Simulation summary

Zn$_{2}$FeP$_{2}$O$_{8}$ (space group #147) / r2SCAN+U / shear modulus G 30 GPa / Young's modulus E 82 GPa
Ta-W compound Ta$_{5}$W$_{3}$ (space group #123) / DFT-r2SCAN / shear modulus G 65 GPa / Young's modulus E 179 GPa
Zn$_{2}$Li$_{2}$TeO$_{6}$ (space group #12) / DFT-r2SCAN / shear modulus G 39 GPa / Young's modulus E 103 GPa
scandium indium sulfide Sc$_{3}$InS$_{6}$ (space group #15) / r2SCAN+rVV10 / shear modulus G 39 GPa / Young's modulus E 96 GPa
lead cadmium bromide Pb$_{2}$CdBr$_{6}$ (space group #147) / r2SCAN+rVV10 / shear modulus G 7 GPa / Young's modulus E 19 GPa
calcium lanthanum nitride CaLa$_{4}$N$_{4}$ (space group #87) / DFT-r2SCAN / shear modulus G 49 GPa / Young's modulus E 123 GPa
zirconium nitride Zr$_{5}$N$_{4}$ (space group #87) / DFT-r2SCAN / shear modulus G 113 GPa / Young's modulus E 290 GPa
FeB$_{2}$ (iron diboride) (space group #62) / r2SCAN+rVV10 / shear modulus G 258 GPa / Young's modulus E 615 GPa
WC-type zirconium monotelluride / DFT-PBEsol / shear modulus G 62 GPa / Young's modulus E 157 GPa
Bi$_{3}$Te$_{2}$Se (space group #164) / r2SCAN+rVV10 / shear modulus G 19 GPa / Young's modulus E 47 GPa
strontium lanthanum oxide SrLa$_{2}$O$_{4}$ (space group #227) / DFT-r2SCAN / shear modulus G 33 GPa / Young's modulus E 88 GPa
Nb-Os compound Nb$_{5}$Os (space group #65) / DFT-r2SCAN / shear modulus G 80 GPa / Young's modulus E 213 GPa
BaHfB$_{2}$O$_{6}$ (space group #167) / DFT-PBEsol / shear modulus G 35 GPa / Young's modulus E 94 GPa
Ac-Pt-Al compound AcPt$_{2}$Al (space group #62) / DFT-r2SCAN / shear modulus G 27 GPa / Young's modulus E 74 GPa
delafossite AgAlO2 (space group R-3m) / r2SCAN+rVV10 / shear modulus G 63 GPa / Young's modulus E 169 GPa
magnesium tantalum nitride Mg$_{5}$Ta$_{3}$N$_{8}$ (space group #12) / DFT-r2SCAN / shear modulus G 157 GPa / Young's modulus E 377 GPa
ScTi2Co3 (space group P4/mmm) / r2SCAN+rVV10 / shear modulus G 88 GPa / Young's modulus E 219 GPa
Bi$_{3}$Ge$_{6}$WO$_{18}$ (space group #1) / DFT-r2SCAN / shear modulus G 28 GPa / Young's modulus E 67 GPa
zirconium gallium carbide Zr$_{4}$GaC$_{2}$ (space group #63) / DFT-PBEsol / shear modulus G 101 GPa / Young's modulus E 250 GPa
Y$_{5}$Te$_{4}$Se (space group #87) / r2SCAN+rVV10 / shear modulus G 28 GPa / Young's modulus E 75 GPa
cesium platinum germanide CsPtGe (space group #64) / DFT-r2SCAN / shear modulus G 15 GPa / Young's modulus E 40 GPa
corundum-type thallic oxide / DFT-r2SCAN / shear modulus G 36 GPa / Young's modulus E 100 GPa
Gd$_{2}$O$_{2}$(CO$_{3}$) (gadolinium oxycarbonate) (space group #63) / DFT-r2SCAN / shear modulus G 54 GPa / Young's modulus E 142 GPa
Ti-Sn compound Ti$_{2}$Sn (space group #140) / DFT-r2SCAN / shear modulus G 57 GPa / Young's modulus E 143 GPa